First-principles data

CaZnSO (Pmm2) was studied in PBEsol (remark: doubtful: the cell and its end members may not have kept one structure), where its energy of mixing from CaZnO2 and CaZnS2 in the Pmmn structure equals 193.7 meV/atom.